{"compound": "Zr2Tc", "space_group": "Cmcm", "method": "r²SCAN", "nearest neighbours (Zr–Tc) [Å]": 2.70}
{"compound": "CaAgF6", "space_group": "P-1", "method": "r²SCAN", "nearest neighbours (Ag–F) [Å]": 1.91, "nearest neighbours (Ca–F) [Å]": 2.27}
{"compound": "Sc2Zn2Al", "space_group": "P4/mbm", "method": "r²SCAN", "nearest neighbours (Zn–Zn) [Å]": 2.47, "nearest neighbours (Zn–Al) [Å]": 2.64, "nearest neighbours (Sc–Zn) [Å]": 2.78}
{"compound": "NaMgInCl6", "space_group": "P-31c", "method": "r²SCAN+rVV10", "nearest neighbours (Mg–Cl) [Å]": 2.50, "nearest neighbours (In–Cl) [Å]": 2.52, "nearest neighbours (Na–Cl) [Å]": 2.79}
{"compound": "K2RhO2F", "space_group": "P-3m1", "method": "r²SCAN", "nearest neighbours (Rh–O) [Å]": 2.10, "nearest neighbours (K–F) [Å]": 2.55}
{"compound": "K4Ta2S11", "space_group": "P-1", "method": "r²SCAN+rVV10", "nearest neighbours (S–S) [Å]": 2.08, "nearest neighbours (Ta–S) [Å]": 2.25, "nearest neighbours (K–S) [Å]": 3.05}
{"compound": "LaRhSn2", "space_group": "Cmcm", "method": "r²SCAN", "nearest neighbours (Rh–Sn) [Å]": 2.75, "nearest neighbours (La–Rh) [Å]": 3.05}
{"compound": "LiTlBaBr4", "space_group": "P2_1/m", "method": "r²SCAN+rVV10", "nearest neighbours (Li–Br) [Å]": 2.44, "nearest neighbours (Ba–Br) [Å]": 3.20, "nearest neighbours (Tl–Br) [Å]": 3.23}
{"compound": "Cu2NiSi", "space_group": "P4/mmm", "method": "r²SCAN", "nearest neighbours (Cu–Cu) [Å]": 2.46, "nearest neighbours (Ni–Si) [Å]": 2.46}
{"compound": "ScP2S6", "space_group": "R3", "method": "r²SCAN+rVV10", "nearest neighbours (P–S) [Å]": 2.01, "nearest neighbours (Sc–S) [Å]": 2.59}
{"compound": "SrIrAl6", "space_group": "P4/mmm", "method": "r²SCAN", "nearest neighbours (Ir–Al) [Å]": 2.54, "nearest neighbours (Al–Al) [Å]": 2.58, "nearest neighbours (Sr–Al) [Å]": 3.30}
{"compound": "Mn2O3F", "space_group": "Cmcm", "method": "r²SCAN+U", "nearest neighbours (Mn–O) [Å]": 1.87, "nearest neighbours (Mn–F) [Å]": 1.94}
{"compound": "La2AlGe", "space_group": "P21/m", "method": "r²SCAN", "nearest neighbours (Al–Ge) [Å]": 2.62, "nearest neighbours (La–Ge) [Å]": 3.21}
{"compound": "ScHf5Rh6", "space_group": "Cmmm", "method": "r²SCAN", "nearest neighbours (Hf–Rh) [Å]": 2.79, "nearest neighbours (Sc–Rh) [Å]": 2.83}
{"compound": "MnInAlS4", "space_group": "I-4", "method": "r²SCAN", "nearest neighbours (Al–S) [Å]": 2.27, "nearest neighbours (Mn–S) [Å]": 2.43, "nearest neighbours (In–S) [Å]": 2.48}
{"compound": "Sc2Ru5InB2", "space_group": "P4/mbm", "method": "r²SCAN", "nearest neighbours (Ru–B) [Å]": 2.17, "nearest neighbours (Ru–In) [Å]": 2.71, "nearest neighbours (Sc–B) [Å]": 2.71}
{"compound": "Ti8C3N2", "space_group": "C2/m", "method": "r²SCAN", "nearest neighbours (Ti–N) [Å]": 2.07, "nearest neighbours (Ti–C) [Å]": 2.08}
{"compound": "Na3InCr2O6", "space_group": "C2/m", "method": "r²SCAN+U", "nearest neighbours (Cr–O) [Å]": 2.04, "nearest neighbours (In–O) [Å]": 2.17, "nearest neighbours (Na–O) [Å]": 2.30}
{"compound": "K2H4TeO6", "space_group": "C2/c", "method": "r²SCAN+rVV10", "nearest neighbours (H–O) [Å]": 1.00, "nearest neighbours (Te–O) [Å]": 1.87, "nearest neighbours (K–O) [Å]": 2.71}
{"compound": "CsPb2F5", "space_group": "I4/mmm", "method": "r²SCAN+rVV10", "nearest neighbours (Pb–F) [Å]": 2.31, "nearest neighbours (Cs–F) [Å]": 3.02}
{"compound": "Rb4CuF7", "space_group": "C2/m", "method": "r²SCAN", "nearest neighbours (Cu–F) [Å]": 1.86, "nearest neighbours (Rb–F) [Å]": 2.69}
{"compound": "BaPd3AsP", "space_group": "Cmcm", "method": "r²SCAN", "nearest neighbours (Pd–P) [Å]": 2.24, "nearest neighbours (Pd–As) [Å]": 2.38, "nearest neighbours (Ba–Pd) [Å]": 3.17}
{"compound": "Ni4GaP", "space_group": "Pmc2_1", "method": "r²SCAN", "nearest neighbours (Ni–P) [Å]": 2.12, "nearest neighbours (Ni–Ga) [Å]": 2.31}
{"compound": "HfAgAu", "space_group": "I4mm", "method": "r²SCAN", "nearest neighbours (Ag–Au) [Å]": 2.88, "nearest neighbours (Hf–Ag) [Å]": 2.89}